Calculated properties

Within LDA, HfSiO4 in #109 (remark: doubtful: it includes the strain energy of another functional's geometry) is found to have an E_form of -3.3 eV/atom. When HfSiO4 (hafnon (zircon structure), I41/amd) is measured, the formation enthalpy is -2050.6 kJ/mol, or -3.5422 eV/atom (298 K, drop solution calorimetry). Within PBEsol, Mg4Cd3O7 in C2/m (remark: doubtful: it includes the strain energy of another functional's geometry) is found to have an E_form of -2.0 eV/atom.